{"compound": "Cd3O5Zn2", "space_group": "R-3m", "system": "Vac_O^0 (site 2 of 3), 30-atom supercell, elemental reference states", "method": "DFT-r2SCAN", "remark": "doubtful: it includes the strain energy of another functional's geometry", "formation energy [eV]": 3.8}
{"compound": "Bi5Ga6Sb", "space_group": "Pmm2", "system": "Vac_Ga^0 (site 2 of 4), 24-atom supercell, elemental reference states", "method": "PET-MAD-S 1.6 (machine-learned potential)", "formation energy [eV]": 1.6}